Simulation summary

| Formula | Space group | Method | Lowest optical phonon at the zone centre (negative if imaginary) [cm⁻¹] |
|---|---|---|---|
| Ag2HgGeS2Se2 | Fmm2 | DFT (PBEsol) | 16.27 |